First-principles data

Task: estimate the scalar-relativistic r²SCAN result for a pair of neutral N and Xe atoms in vacuum (lowest-lying state found, unrestricted orbitals).
Answer: net number of unpaired electrons at 0.2 Å 1, net number of unpaired electrons at 0.25 Å 1, net number of unpaired electrons at 0.3 Å 1, net number of unpaired electrons at 0.35 Å 1, net number of unpaired electrons at 0.4 Å 1 and net number of unpaired electrons at 0.45 Å 1

Task: estimate the scalar-relativistic r²SCAN result for an isolated pair of neutral Ca and Rh atoms (lowest electronic state found, spin-unrestricted).
Answer: net number of unpaired electrons at 0.25 Å 1, net number of unpaired electrons at 0.3 Å 1, net number of unpaired electrons at 0.35 Å 3, net number of unpaired electrons at 0.4 Å 3, net number of unpaired electrons at 0.45 Å 1 and net number of unpaired electrons at 0.5 Å 1

Q: What does scalar-relativistic MP2 give for a pair of neutral Ar and Kr atoms in vacuum (lowest-lying state found, unrestricted orbitals) (remark: unlike r2SCAN's)?
A: The net number of unpaired electrons at 1.1 Å is 0.00.

Q: What does scalar-relativistic MP2 give for a pair of neutral Cs and La atoms in vacuum (lowest-lying state found, unrestricted orbitals) (remark: unlike r2SCAN's)?
A: The net number of unpaired electrons at 1.8 Å is 2 and the net number of unpaired electrons at 3 Å is 2.

Task: estimate the scalar-relativistic LDA result for a pair of neutral In and Ba atoms in vacuum (lowest-lying state found, unrestricted orbitals) (remark: unlike r2SCAN's).
Answer: net number of unpaired electrons at 0.35 Å 1, net number of unpaired electrons at 0.6 Å 3 and net number of unpaired electrons at 0.9 Å 3

Task: estimate the scalar-relativistic PBE0 result for an isolated pair of neutral Ba and Lu atoms (lowest electronic state found, spin-unrestricted) (remark: unlike r2SCAN's).
Answer: net number of unpaired electrons at 0.5 Å 3 and net number of unpaired electrons at 1.5 Å 3

Q: What does scalar-relativistic r²SCAN give for a pair of neutral Li and Lu atoms in vacuum (lowest-lying state found, unrestricted orbitals)?
A: The net number of unpaired electrons at 0.4 Å is 2, the net number of unpaired electrons at 0.45 Å is 2, the net number of unpaired electrons at 0.5 Å is 2, the net number of unpaired electrons at 0.6 Å is 2, the net number of unpaired electrons at 0.7 Å is 2 and the net number of unpaired electrons at 0.8 Å is 2.

Task: estimate the scalar-relativistic Hartree-Fock result for a pair of neutral Ar and Cr atoms in vacuum (lowest-lying state found, unrestricted orbitals) (remark: unlike r2SCAN's).
Answer: net number of unpaired electrons at 0.4 Å 2, net number of unpaired electrons at 0.7 Å 0.00 and net number of unpaired electrons at 1.6 Å 6

Q: What does scalar-relativistic r²SCAN give for an isolated pair of neutral Cu and Zr atoms (lowest electronic state found, spin-unrestricted)?
A: The net number of unpaired electrons at 1.2 Å is 3, the net number of unpaired electrons at 1.3 Å is 3, the net number of unpaired electrons at 1.4 Å is 3, the net number of unpaired electrons at 1.5 Å is 3, the net number of unpaired electrons at 1.6 Å is 3 and the net number of unpaired electrons at 1.8 Å is 3.

Task: estimate the scalar-relativistic r²SCAN result for an isolated pair of neutral Co atoms (lowest electronic state found, spin-unrestricted).
Answer: net number of unpaired electrons at 1.3 Å 2, net number of unpaired electrons at 1.4 Å 4, net number of unpaired electrons at 1.5 Å 4, net number of unpaired electrons at 1.6 Å 4, net number of unpaired electrons at 1.8 Å 6 and net number of unpaired electrons at 2 Å 6

Q: What does scalar-relativistic r²SCAN give for a pair of neutral B and In atoms in vacuum (lowest-lying state found, unrestricted orbitals)?
A: The net number of unpaired electrons at 0.4 Å is 0.00, the net number of unpaired electrons at 0.45 Å is 2, the net number of unpaired electrons at 0.5 Å is 2, the net number of unpaired electrons at 0.6 Å is 2, the net number of unpaired electrons at 0.7 Å is 2 and the net number of unpaired electrons at 0.8 Å is 2.

Task: estimate the scalar-relativistic r²SCAN result for a pair of neutral Ti and Sb atoms in vacuum (lowest-lying state found, unrestricted orbitals).
Answer: net number of unpaired electrons at 0.25 Å 3, net number of unpaired electrons at 0.35 Å 1, net number of unpaired electrons at 0.4 Å 1, net number of unpaired electrons at 0.45 Å 1, net number of unpaired electrons at 0.5 Å 1 and net number of unpaired electrons at 0.6 Å 1

Task: estimate the scalar-relativistic ωB97M-V result for a pair of neutral Sc and W atoms in vacuum (lowest-lying state found, unrestricted orbitals) (remark: unlike r2SCAN's).
Answer: net number of unpaired electrons at 1.6 Å 3

Q: What does scalar-relativistic r²SCAN give for a pair of neutral Ni and Sn atoms in vacuum (lowest-lying state found, unrestricted orbitals)?
A: The net number of unpaired electrons at 1.3 Å is 2, the net number of unpaired electrons at 1.4 Å is 2, the net number of unpaired electrons at 1.5 Å is 0.00, the net number of unpaired electrons at 1.6 Å is 0.00, the net number of unpaired electrons at 1.8 Å is 0.00 and the net number of unpaired electrons at 2 Å is 0.00.

Task: estimate the scalar-relativistic ωB97M-V result for a pair of neutral Ti and Tl atoms in vacuum (lowest-lying state found, unrestricted orbitals) (remark: unlike r2SCAN's).
Answer: net number of unpaired electrons at 0.5 Å 1, net number of unpaired electrons at 1.2 Å 3 and net number of unpaired electrons at 2.4 Å 3

Task: estimate the scalar-relativistic PBE0 result for an isolated pair of neutral Cl and Mo atoms (lowest electronic state found, spin-unrestricted) (remark: unlike r2SCAN's).
Answer: net number of unpaired electrons at 0.4 Å 1, net number of unpaired electrons at 0.45 Å 1 and net number of unpaired electrons at 1.4 Å 3